Calculated properties

1. AlCr$_{4}$CuTe$_{8}$ (space group I$\bar{4}$m2, #119), antimony substitutional on tellurium (next to 1 Al and 3 Cr), 1 of 16 replaced: DFT-r2SCAN (remark: doubtful: the moment doesn't fit the electron count, so bands are partly filled on this k-mesh) net spin moment of the cell 23.55 μB, largest spin moment on one atom 3.141 μB
2. Ga4SeS3 (space group P3m1), neutral Ga-on-Se antisite, under -0.8% of biaxial strain in the (0001) plane, 32-atom cell: DFT (LDA) (remark: doubtful) net spin moment of the cell 0.000 μB, largest spin moment on one atom 0.000 μB
3. ordered Mg$_{0.5}$Zn$_{0.5}$O (space group R$\bar{3}$m, #166), neutral missing zinc atom, 28-atom supercell: DFT-PBE net spin moment of the cell 1.999 μB, largest spin moment on one atom 0.156 μB
4. AlGa$_{2}$ScO$_{6}$ (space group R3, #146), nitrogen substitutional on oxygen (site 2 of 2), 16.7% N doping: WC net spin moment of the cell 1 μB, largest spin moment on one atom 0.494 μB
5. CrNaS$_{2}$ (space group R$\bar{3}$m, #166), chlorine substitutional on sulfur, -3% biaxial strain in the (0001) plane, 1/14 doping: PBE+U net spin moment of the cell 22 μB, largest spin moment on one atom 3.384 μB
6. T2-Al$_{2}$MgC$_{2}$, silver substitutional on magnesium, 1 of 9 replaced: DFT-PBE (remark: doubtful) net spin moment of the cell 0.998 μB, largest spin moment on one atom 0.149 μB
7. HfZrS4 (space group P-3m1), As substituting for S (next to 3 Hf), under +1.5% of biaxial strain in the (0001) plane, 1 in 16: DFT-HSE06 (remark: doubtful) net spin moment of the cell 0.500 μB, largest spin moment on one atom 0.155 μB
8. ordered Ga$_{0.5}$Al$_{0.5}$N (space group P3m1, #156), neutral interstitial gallium, 32-atom supercell: DFT-PBEsol (remark: doubtful: the moment doesn't fit the electron count, so bands are partly filled on this k-mesh) net spin moment of the cell 0.826 μB, largest spin moment on one atom 0.143 μB
9. Al$_{5}$GaP$_{6}$ (space group Pm, #6), sulfur substitutional on phosphorus (site 6 of 6), 1 of 12 replaced: AM05 (remark: doubtful) net spin moment of the cell 0.371 μB, largest spin moment on one atom 0.033 μB
10. CoPtO$_{2}$ (space group R$\bar{3}$m, #166), copper substitutional on cobalt, 25% Cu doping: DFT-r2SCAN (remark: doubtful) net spin moment of the cell 1.674 μB
11. ordered Si$_{1.5}$Ge$_{1.5}$N$_{4}$ (space group Pm, #6), aluminum substitutional on germanium (site 3 of 3), 16.7% Al doping: revPBE+D3(BJ) (remark: doubtful: the moment doesn't fit the electron count, so bands are partly filled on this k-mesh) net spin moment of the cell 0.779 μB, largest spin moment on one atom 0.064 μB
12. alpha-BiB$_{3}$O$_{6}$ (space group C2, #5), neutral missing boron atom (4-fold site), 30-atom supercell: DFT-r2SCAN net spin moment of the cell 3 μB, largest spin moment on one atom 0.703 μB